According to r2SCAN, hexagonal gallium nitride (P6$_3$mc, no. 186) (WZ, (10$\bar{1}$0)[$\bar{1}$2$\bar{1}$0] shear loading, other σ$_{ij}$ = 0) has a separation of the gallium–nitrogen neighbours most extended by the load when sheared to 0% strain of 1.949 Å, a separation of the gallium–nitrogen neighbours most extended by the load when sheared to 1.4% strain of 1.951 Å, a separation of the gallium–nitrogen neighbours most extended by the load when sheared to 3.5% strain of 1.955 Å, a separation of the gallium–nitrogen neighbours most extended by the load when sheared to 7% strain of 1.963 Å, a separation of the gallium–nitrogen neighbours most extended by the load when sheared to 10.5% strain of 1.971 Å and a separation of the gallium–nitrogen neighbours most extended by the load when sheared to 14% strain of 1.979 Å.